Computed values

Formula  Symmetry  Theory  Result
Cr4InMoV6  Immm  r2SCAN  Mo–neighbour distance averaged over the 8 closest atoms 2.602 Å
Mo2Nb2TaW  C2/m  r2SCAN  Mo–neighbour distance averaged over the 8 closest atoms 2.787 Å; W–neighbour distance averaged over the 8 closest atoms 2.796 Å